Simulation summary

compound, symmetry, theory, result
ordered MgTe₀.₂₅Se₀.₅S₀.₂₅, I4̄2m, HSE06 hybrid DFT, calculated smallest direct gap 3.37 eV
Mg2Co3AlS8, R-3m, r2SCAN meta-GGA, atomic volume 17 Å3/atom